Computed values

When RuCa4O6 [R-3c, #167] is calculated with SevenNet-l3i5 (machine-learned potential), the elastic stiffness constant C44 is 47.79 GPa, the νH is 0.326, the polycrystalline P-wave velocity is 6.311 km/s, the polycrystalline shear wave velocity is 3.208 km/s and the θD from the mean sound velocity is 454.5 K.